Calculated properties

formula & symmetry & case & theory & remark & result \\
\hline
Mo$_{2}$N (dimolybdenum nitride) & No. 141 & Si solute, chemical-potential range limited by precipitation of the pure elements or by vacancies forming spontaneously, without other compounds as competing phases & optB86b-vdW on r2SCAN geometries & the same calculation in r2SCAN missed its lab check; the host's order may not be its lowest; the perfect host can distort, which makes this less sure; may not be converged with the cell's size; this route is in doubt & equilibrium activation energy Q for diffusion via Mo vacancies in the Mo-rich limit, measured from its lowest-energy site 2.62 eV; activation energy for Mo-vacancy-mediated diffusion at equilibrium under N-rich conditions, referenced to the most stable site 2.37 eV \\
MoSi$_{2}$ (moly disilicide) & No. 139 & Ni solute, chemical-potential range limited by precipitation of the pure elements or by vacancies forming spontaneously, without other compounds as competing phases & r²SCAN & this method missed its lab check; may not be converged with the cell's size; this route is in doubt & equilibrium activation energy Q for diffusion via Mo vacancies in the Mo-rich limit, measured from its lowest-energy site 11.38 eV; activation energy for Si-vacancy-mediated diffusion at equilibrium under Mo-rich conditions, referenced to the most stable site 2.58 eV; activation energy for Mo-vacancy-mediated diffusion at equilibrium under Si-rich conditions, referenced to the most stable site 8.50 eV; equilibrium activation energy Q for diffusion via Si vacancies in the Si-rich limit, measured from its lowest-energy site 3.93 eV \\
MoN (molybdenum mononitride) & No. 62 & Cu solute, chemical-potential range limited by precipitation of the pure elements or by vacancies forming spontaneously, without other compounds as competing phases & optB86b-vdW on r2SCAN geometries & the same calculation in r2SCAN missed its lab check; the perfect host can distort, which makes this less sure; this route is in doubt & equilibrium activation energy Q for diffusion via Mo vacancies in the Mo-rich limit, measured from its lowest-energy site 3.56 eV; activation energy for Mo-vacancy-mediated diffusion at equilibrium under N-rich conditions, referenced to the most stable site 2.48 eV \\